Computed values

Compound  Space group  Functional  Heat of formation [eV/atom]
W2Fe3Si  No. 194  r2SCAN  -0.15
NiZn3  I4/mmm  r2SCAN  -0.17
SrCaAg  No. 12  r2SCAN  -0.20
MnNiSi2  No. 4  r2SCAN  -0.39
double perovskite LiLa2SbO6  -  r2SCAN  -2.87
Ag4CdGe2S7  Cc  HSE06  -0.39
Ti3PdZn2  No. 99  r2SCAN  -0.35
HfNbB3  Cmcm  r2SCAN  -0.97